Calculated properties

When Al on C's site next to O on C's site in C (Fd-3m) (charge 0, spin 1/2, about Cs symmetry, nucleus: C with 3 C at 1.48 to 1.50 Å, with the most spin) is calculated with PBEsol on HSE06 geometries, the isotropic ¹³C hyperfine coupling a is 102 MHz, the axial ¹³C hyperfine coupling b (A∥ = a + 2b) is 70.0 MHz and the net spin on the atom (in its Voronoi cell) is 0.594 electrons.
We ran DD-PBE0 on HSE06 geometries on the V_Si-S_C associate in 4H-SiC (4H polytype, charge 0, spin 1, on the hexagonal site of C and the hexagonal site of Si, about Cs symmetry, nucleus: C with 3 Si at 1.83 Å, with the most spin, mean of 2 alike) and found that its isotropic ¹³C hyperfine coupling a is 50.3 MHz, its axial ¹³C hyperfine coupling b (A∥ = a + 2b) is 23.9 MHz and its net spin on the atom (in its Voronoi cell) is 0.541 electrons.